Calculated properties

LaAs in P63/mmc (at 1 GPa) was studied in DFT-LDA (remark: doubtful: it includes the strain energy of another functional's geometry), where its ΔH relative to the NaCl-type structure equals 131.0 meV/atom.

Within DFT (PBE), TaC (tantalum carbide) in P63/mmc (external pressure of 3 GPa) (remark: doubtful: it includes the strain energy of another functional's geometry) is found to have a ΔH relative to the NaCl-type structure of 209.3 meV/atom.

GeSe (germanium selenide) in Ibam (external pressure of 2 GPa) was studied in PET-OMat-S (machine-learned potential), where its ΔH relative to the NaCl-type structure equals 71.92 meV/atom.